When Cd4GeTe5 in R-3m (on the lattice of Cd4SnTe5) is calculated with DFT-HSE06, the calculated E_gap is 0.00 eV.
We ran HISS on tetragonal Sc₂CoGa in P4/mmm, #123 and found that its calculated E_gap is 0.00 eV.
We ran DFT-r2SCAN on K3NbO2SeS in Cm and found that its calculated E_gap is 3.38 eV.
We ran DFT-HSE06 on tetragonal VRh₈ in I4/mmm, #139 (at 3 GPa) and found that its calculated E_gap is 0.00 eV.
We ran evGW0@PBEsol on γ-PbGe₄O₉ (+1.2% uniaxial strain along [100]) and found that its calculated E_gap is 5.43 eV.
When orthorhombic GaScB₆N₈ in Pmm2, #25 (at 1 GPa) is calculated with DFT-r2SCAN, the calculated E_gap is 0.25 eV.
When scheelite ZrGeO₄ (+6.75% shear strain between [100] and [001]) is calculated with vdW-DF, the calculated E_gap is 3.96 eV.
We ran DFT-HSE06 on trigonal TiMn₂Se₆ in P-3m1, #164 (at 2 GPa) and found that its calculated E_gap is 0.00 eV.
We ran r²SCANh on cubic CaTiF₆ in Fm-3m, #225 (-1% biaxial strain in the (001) plane) and found that its calculated E_gap is 6.59 eV.
We ran vdW-DF3-opt1 on GaB3N2As2 in P-6m2 (on the lattice of AlB3N2As2) and found that its calculated E_gap is 0.00 eV.
When tetragonal FeNi₅Au₂N₂ in I4/mmm, #139 is calculated with DFT-HSE06, the calculated E_gap is 0.00 eV.
When tetragonal ZnRuPd₆ in P4/mmm, #123 is calculated with DFT-r2SCAN, the calculated E_gap is 0.00 eV.
We ran r²SCAN+rVV10 on orthorhombic Ba₃ZrTi₂O₉ in Amm2, #38 (at 12 GPa) and found that its calculated E_gap is 2.63 eV.
When monoclinic Sn₂SeTe in Cm, #8 (+0.5% uniaxial strain along [100]) is calculated with DFT-HSE06, the calculated E_gap is 0.66 eV.
When Ge3S2Te4 in P3m1 is calculated with HSE06+D3(BJ), the calculated E_gap is 0.00 eV.
When tetragonal BaAl₂ZrO₆ in P4/mmm, #123 is calculated with HSE06@PBE, the calculated E_gap is 3.58 eV.